Computed values

amorphous SiO2 surface with an OH density of 4.1 nm⁻², reaction aniline → NHPh* + H* (by N-H scission, opening one of the surface's Si-O bonds), surface cell area 1.45 nm², p = 10 Pa by transition-state theory on HSE06-D3(BJ)//r2SCAN+rVV10 (remark: r2SCAN+rVV10 missed its lab check on sticking probabilities; one patch of a glass that a learned potential made; the product can fall back, so it assumes a further step that takes 1 s; the slab has a lower form; with estimated vibrations) → log10 of the site-normalized net reaction rate in s⁻¹ at 150 °C, with competing channels neglected -10.3, log10 of the site-normalized net reaction rate in s⁻¹ at 250 °C, with competing channels neglected -10.0, log10 of the site-normalized net reaction rate in s⁻¹ at 350 °C, with competing channels neglected -10.8, log10 of the site-normalized net reaction rate in s⁻¹ at 450 °C, with competing channels neglected -11.3
MoH (space group No. 194) by rev-vdW-DF2 (remark: not checked against measurements) → formation energy from the elements 0.00 eV/atom
the hcp Ru(0001) / 7 atomic planes of Ta-terminated WC-type TaN(0001) / hcp Ru(0001) junction, listed from the bottom up, matched at 16:13:16 surface cells, strained by up to 1.4%, each crystal's close-packed rows turned from the last one's by 14° then 14° by r2SCAN meta-GGA (remark: an idealized interface) → interlayer spacing between the lower Ru and the TaN 2.30 angstrom, shortest Ru–N interatomic distance at the lower Ru/TaN interface 3.75 angstrom, shortest Ru–Ta interatomic distance at the lower Ru/TaN interface 2.50 angstrom
a-InGaZnO4 obtained at a quenching rate of 270 K ps⁻¹, O atom (bonded to 2 In and 1 Ga; to 2 In, 1 Ga and 1 Zn without the defect; 3.33 Å from the defect) at an O vacancy (charge +2; the missing O was bonded to 2 In, 1 Ga and 1 Zn; nearest metals In at 2.3 Å, Zn at 2.5 Å, In at 3.0 Å, Ga at 3.3 Å and Ga at 3.4 Å) by r2SCAN meta-GGA (remark: such values missed their lab check; a learned potential made the glass; includes a lasting rearrangement of the glass) → ¹⁷O quadrupole coupling constant (C_Q) 5.32 MHz, asymmetry parameter η of the electric field gradient tensor 0.22
oxygen-deficient, strontium-doped ZrO2 in the polar Pca21 structure (compensating vacancies on 3.12% of O sites, dopants on 6.25% of cation sites and filling adjacent cation layers one by one along the c axis), fully relaxed Zr30Sr2O62 supercell, single-domain, x_1 along the long axis and x_3 along P, with P referenced to fluorite by r2SCAN meta-GGA (remark: not checked against measurements) → elastic modulus C44 72 GPa, elastic modulus C55 63 GPa, elastic modulus C66 92 GPa
β-Si3N4, Ge(N) defect, charge +2, spin 1/2, on the N site with 3 Si at a mean 1.73 Å, about C1 symmetry, nucleus: Si with 3 N at 1.68 to 1.70 Å and 1 Ge at 2.35 Å, 2.35 Å from the atom with the most spin by r2SCAN on HSE06 geometries (remark: this charge is never the stable one; the isotropic part lacks core polarization) → ²⁹Si a_iso -64.6 MHz, ²⁹Si dipolar hyperfine coupling T (A∥ = a_iso + 2T) -16.4 MHz
bare amorphous HfO2, reaction [C4H9S]* + MoO2Cl2 → Cl* + [C4H9S]MoO2Cl at a full inhibitor layer of butanethiol (bound by BuSH → C4H9S* + H*; 0.8 per nm²), 1.19 nm² cell, gas at 10 Pa by transition-state theory on rev-vdW-DF2//r2SCAN+rVV10 (remark: not checked against measurements; in the adsorbed product the ligand only bridges to the surface; one patch of a glass that a learned potential made; with estimated vibrations) → E_a,des of the gaseous product at 400 °C (Arrhenius) 1.15 eV, base-10 logarithm of the product desorption rate constant in s⁻¹ at 400 °C 11.6
single Al atom on freestanding 1T-PtS2 monolayer with two S vacancies at nearest sites on opposite faces by RPBE on r2SCAN+rVV10 geometries (remark: not checked against measurements; the empty opening is metastable; leaving the opening costs more; a lower state that displaces an atom of the sheet isn't counted) → energy barrier for passing through the monolayer from its lowest-energy site 1.49 eV